We ran GGA-PBEsol on the band of the bend of OH bonded to two Hf (the 2nd highest in wavenumber of 7 such; one mode per cell) at the reacting site before the step O-H* + O-Hf(OH)3* → (O)2Hf(OH)2* + H2O (earlier: HfCl4 binds at O-H and loses Cl as HCl, then H2O replaces the grafted group's Cl with OH, releasing HCl (three times)) on hydroxylated monoclinic HfO₂(-111) slab carrying 2.3 bridging and 2.3 terminal OH groups per square nanometer (1.3 nm² per periodic cell) (remark: not checked against measurements) and found that its IR intensity per cell with the field normal to the surface is 16 km/mol. We ran rev-vdW-DF2 on the reaction AlH(CH3)2* → Al(CH3)2* + H* on Al/Ni-terminated NiAl(110) precovered with 3.0 (EtCp) per nm² (1.64 nm² cell) (remark: this method missed its lab check on clean surfaces' barriers; the layer rearranges into a higher form than its reference, and a lower one may exist; any barrier to entering the layer is left out) and found that its transition-state energy relative to the gas-phase reactant is -1.09 eV. When a freestanding NW (wire axis ∥ [001], D = 0.95 nm) of PtSi (Pnma) (28-atom Pt₁₄Si₁₄ repeat unit) is calculated with PBEsol + non-self-consistent spin-orbit coupling on rescaled r²SCAN geometries (remark: partly reconstructed from the ideal cut), the Fermi-level density of states D(EF) after broadening (EF lying in the energy gap) is 0.235 states/(eV atom). We ran r²SCAN on HSE06 geometries on Ag_Zn–Na_Zn in ZnO (charge -1, spin 1/2, about Cs symmetry, nucleus: O with 2 Zn at 1.92 Å, 1 Ag at 2.02 Å and 1 Na at 2.25 Å, 2.02 Å from the atom with the most spin) (remark: sensitive to the k-mesh) and found that its ¹⁷O quadrupolar coupling constant CQ is -4.79 MHz and its ∫(ρ↑ − ρ↓) dV over the atom's Voronoi cell is 0.249 electrons. We ran harmonic transition-state theory on rev-vdW-DF2 on the reaction MoH2Cp2* + H* → MoH2(Cp)* + CpH* on Mo(110) precovered with 4.6 H per nm² (slab cell with a surface area of 1.75 nm²) (remark: this method missed its lab check on clean surfaces' barriers; an adsorbate's ring lies on the surface, and has nearly left its metal; the barrier may be too low, as DFT didn't follow the whole path; DFT didn't follow the whole path; may be too fast, as any rise to the separated fragments isn't counted) and found that its log10 k_fwd (s⁻¹ per site, unit coverages) at 200 °C is -0.5 and its log10 k_fwd (s⁻¹ per site, unit coverages) at 300 °C is 1.9. We ran transition-state theory on r²SCAN-D4//PBE0-D3(BJ) on the gas-phase reaction Sc(OEt)3 + H2O → Sc(OH)(OEt)2 + EtOH (remark: not checked against measurements; the saddle lies below the separated products; the reactants first form a complex; the barrier from the reactants' complex may be much higher) and found that its log10 of the reaction frequency per molecule (s⁻¹) in 100 Pa of co-reactant at 200 °C is 6.8. When the point defect B_P in ordered Ga₀.₂₅Al₀.₇₅P (P-43m) (chemically ordered alloy) is calculated with HSE06, the zero-phonon line for electron capture in charge state -1 is 1.11 eV, the relaxation energy for electron capture in charge state -1 is 0.36 eV, the average vibrational quantum for electron capture by a centre of charge -1 is 47 meV, the Huang–Rhys factor (lower bound) for electron capture in the -1 charge state is 7.6, the classical barrier height Eb for radiationless electron capture at defect charge -1 is 0.40 eV and the emission peak energy for radiative electron capture in charge state -1 is 0.76 eV. We ran r²SCAN+rVV10//rev-vdW-DF2 on the reaction SiO* → O* + Si* on Si-terminated Mo3Si(110) precovered with 17.7 Si per nm² (slab cell with a surface area of 1.35 nm²) (remark: not checked against measurements; the surface itself rearranges; the search may have missed a lower arrangement of the layer) and found that its ΔEr (each adsorbed species calculated separately) is -0.31 eV. We ran HSE06 on r²SCAN geometries on an O atom (bonded to 3 Ga at 1.82 to 1.94 Å) in amorphous form of Ga₂O₃ (pristine structure from quench run 5) (remark: such values missed their lab check; a learned potential made the glass) and found that its ¹⁷O NMR quadrupolar coupling parameter C_Q is 5.75 MHz. When a Ga atom (with a share of the trapped electrons; neighbours O at 1.85, 1.89 and 1.92 Å; nearest metal Zn at 2.47 Å; 4.17 Å from the defect) at interstitial H (charge -1; as a hydroxyl; nearest metals Zn at 2.4 Å, Ga at 2.4 Å, Zn at 2.5 Å, Zn at 2.7 Å and Zn at 2.7 Å) in amorphous Ga-Zn-O with Ga:Zn = 1:5 is calculated with HSE06 on r²SCAN geometries (remark: such values missed their lab check; a learned potential made the glass; metals trap two of the electrons, and in HSE06 such forms are almost never as stable as charge +1; includes a lasting rearrangement of the glass), the ⁷¹Ga quadrupolar coupling constant C_Q is -19.3 MHz and the quadrupole asymmetry parameter η is 0.58. We ran ωB97X-D3(BJ) on the gas-phase proton-transfer reaction Ta(NH₂)₂F₃ + NH₃ → Ta(NH₂)₃F₂ + HF and found that its activation entropy at 298 K and 1 bar relative to the separated reactants on the singlet surface is -155.5 J/(mol K) and its ΔZPE‡ (singlet, relative to separated reactants) is 4.9 kJ mol⁻¹. When the Rh_Ru defect 0.7 Å below the Ru(10-10) surface is calculated with RPBE on rescaled rev-vdW-DF2 geometries (remark: the same calculation in rev-vdW-DF2 missed its lab check on pure metals), the ΔE_sub (Rh from Rh(s), Ru to Ru(s)) is -0.16 eV and the solute segregation energy (zero at the corresponding site 4.6 Å deep, negative where this site is more stable) is -0.10 eV.